Compound	Symmetry	Case	Method	Remark	Result
CoAg	#187	-	SevenNet-l3i5 (machine-learned potential)	-	energy of formation 0.47 eV/atom
TaTiC2 (110) surface	#123	4.4 Å slab	revPBE	-	work function 3.27 eV
TiNbN2	#187	-	GGA-PBE	without LO-TO splitting	top optical phonon 660 cm-1
RhAl3 (110) surface	#123	8.0 Å slab	GGA-PBEsol	-	density of states within about 0.2 eV of the Fermi level 0.532 states/eV per atom
ZrTi2	#187	-	LAK	-	computed band gap 0.00 eV
In4AlGaAs6	#8	-	r2SCAN+D3(BJ)-ATM	-	volume 26.1 Å³/atom
HfZrS2O2	#65	-	GGA-PBE	-	volume 17.2 Å³/atom
HfTaSi	Ima2	(010) surface, 6.3 Å film	SevenNet-l3i5 (machine-learned potential)	-	surface energy 2.39 J/m2